Within r²SCAN, Fe6Rh7Ga [R-3] is found to have a formation enthalpy of -0.32 eV/atom.

Within r²SCAN, cubic Pb3InTe4 [Pm-3m, cubic] is found to have a formation enthalpy of -0.45 eV/atom.